DFT results

- Ge2Bi2Se5 (space group P-3m1, No. 164): rSCAN hole effective mass (harmonic mean over directions) 0.240 mₑ
- (0 0 1)-oriented YRu4P2 surface (space group P4_2/mnm, No. 136), 7.5 Å thick film: HSE12s work function Φ 4.22 eV
- Rh2ZnPdBi8 (space group I4/mmm, No. 139): r2SCAN+SOC atomic volume 26.3 Å³ per atom
- rutile GeO2, Ge-site B, 25% B-doped: DFT (r2SCAN) net spin magnetic moment per cell 1 μ_B, maximum site-projected spin moment 0.324 μ_B
- SrEuMg2Bi4 (space group Cmcm, No. 63): DFT (PBEsol) Hill shear modulus 21.87 GPa, Hill Young's modulus EH 54.51 GPa, maximum zone-centre vibrational frequency of the computational cell 262.5 cm-1, maximum site-projected spin moment 6.835 μ_B, mixing energy relative to EuMgBi2 and SrMgBi2 in the I4/mmm structure 5.026 meV/atom, Poisson's ratio (Voigt–Reuss–Hill average) 0.246
- La5Ga2 (space group C2/c): hybrid DFT (HSE06) computed band gap 0.00 eV
- InGa4AlAs5N (space group P3): PET-MAD-S 1.6 (machine-learned potential) atomic volume 21.2 Å³ per atom
- In5Sn6 (space group C2/m, No. 12): SOGGA near-Fermi-level density of states (DOS, window half-width ≈ 0.4 eV) 0.493 states/eV per atom
- Y8RuCu2 (space group C2/m): HISS computed band gap 0.00 eV
- (11-20)-oriented LaRh2CoGa4 surface (space group R-3m, No. 166), 8.3 Å thick film: SevenNet-0 (machine-learned potential) specific surface energy 1.21 J/m²
- LaPtGa2Al (space group Imm2, No. 44): PET-OMat-S (machine-learned potential) (remark: without LO-TO splitting) highest optical phonon frequency at Γ 308 cm-1
- PtMn (space group P4/mmm, No. 123), Pt-site Ir, 1-in-16 replacement: HSE12s (remark: doubtful: the run may have ended in a false, metastable or unconverged electronic or spin state) near-Fermi-level density of states (DOS, window half-width ≈ 0.4 eV) 0.283 states/eV per atom, maximum site-projected spin moment 4.414 μ_B
- Mn3Ga4 (space group R-3m, No. 166): HISS net spin moment 1.61 μB per atom
- Ti2VC2 (space group C2/m, No. 12): DFT (r2SCAN) a-axis length 9.588 Å, unit cell dimension b 4.345 Å, lattice parameter c 5.954 Å
- PdSnS4 (space group C2/m, No. 12), S-site P (next to 1 Pd and 2 Sn), 1-in-36 replacement: BEEF-vdW (remark: doubtful: the moment doesn't fit the electron count, so bands are partly filled on this k-mesh) net spin magnetic moment per cell 0.750 μ_B, maximum site-projected spin moment 0.171 μ_B
- Sc4ZrRh (space group C2/m), (110) surface, 12.6 Å film: DFT (PBEsol) computed band gap 0.00 eV